Simulation summary

Calculations on YBiO₄ [P2₁/c, #14] with r2SCAN yield an elastic constant (C11) of 202 GPa, an elastic constant (C12) of 78.4 GPa, an elastic constant (C13) of 76.0 GPa, an elastic constant (C22) of 262 GPa, an elastic constant (C23) of 81.7 GPa and an elastic constant (C33) of 245 GPa.
With r²SCAN+U, we obtain for NaGd₂WO₆ [C2/m, #12] an electron density of states mass of 7.2 m_e, an effective density of conduction states at 300 K of 4.9e+20 per cm³, a distance to the next conduction band of its spin of 0.03 eV, a hole mass of 19 m_e, a hole density of states mass of 16 m_e and an effective density of valence states at 300 K of 1.6e+21 per cm³.
With r2SCAN, we obtain for Ag₃RhCl₂F₆ [C2/m, #12] a Curie temperature of 51 K, a mean field temperature of 66 K, a Curie Weiss temperature of 66 K and a magnon bandwidth of 39 meV.
Calculations on Ba₂SnGe₂ [Cmmm, #65] with r2SCAN yield a unscreened plasma energy of free electrons of 3.58 eV, a least unscreened plasma energy over polarisations of 3.10 eV, a lowest plasmon of 11.23 eV, a sunlight absorbed by an opaque piece of 52 %, a daylight through a 10 nm film of 37 % and a width of hyperbolic range of 0.00 eV.
With r²SCAN+U, we obtain for InUCl₄ [C2/c, #15] a mean electron mass of 4.30 electron masses.
Calculations on Ag₃Ga₂Sn₂ [P1̄, #2] with r2SCAN yield a computed band gap of 0.00 eV.
Calculations on LaRu₂Al₂B [P4/mmm, #123] with r2SCAN yield a resistivity times mean free path along worst axis of 27.5 ×10⁻¹⁶ Ω m².
With r²SCAN+U, we obtain for LiRaFeF6 [P312] a field gradient Vzz (Fe) of -0.51 ×10²¹ V/m², a field gradient's asymmetry (Fe) of 0.00, a field gradient Vzz (F) of 5.61 ×10²¹ V/m² and a field gradient's asymmetry (F) of 0.01.